magnesium aluminate (Cmcm) by DD-RSH-CAM → computed largest energy gap near the Fermi level 9.391 eV, computed energy gap between occupied and unoccupied states 9.391 eV
In$_{3}$Pt$_{2}$ (P$\bar{3}$m1), Tl$_{In}$ (11-fold site), 1-in-18 replacement by MS-PBEl → D(E) averaged from about 0.4 eV below to about 0.4 eV above E$_{F}$ 0.249 states/eV per atom
(100)-oriented CdGe$_{2}$O$_{5}$ surface (P$\bar{1}$), 9.7 Å slab by PBEsol → E$_{surf}$ 1.07 J/m^2
wurtz-stannite HgCu$_{2}$SiS$_{4}$, Zr$_{Hg}$, 1-in-4 replacement by HSE06 → energy of substitution -1.27 eV
TaHfBa$_{2}$O$_{6}$ (Fm$\bar{3}$m), Cs$_{Ba}$, 1-in-8 replacement by r²SCAN → D(E) averaged from about 0.4 eV below to about 0.4 eV above E$_{F}$ 0.172 states/eV per atom
W$_{2}$NbGe$_{2}$Si$_{4}$ (Fmm2), Hf$_{Nb}$, 1-in-4 replacement by SevenNet-0 (machine-learned potential) → energy of substitution -0.03 eV
Sc$_{6}$Se$_{5}$S (C2/m), S$_{i}^{0}$, 36-atom supercell, referenced to the pure elements by MS-B86bl (remark: doubtful: it includes the strain energy of another functional's geometry) → energy of formation 2.15 eV
fct PtCo, Ir$_{Pt}$, Ir doping level: 6.25% by PBEsol → D(E) averaged from about 0.4 eV below to about 0.4 eV above E$_{F}$ 1.203 states/eV per atom, spin polarisation of the electronic states near the Fermi level -47.31 %, total spin magnetic moment of the cell 35.72 μ_B, maximum spin magnetic moment on a single atom 1.877 μ_B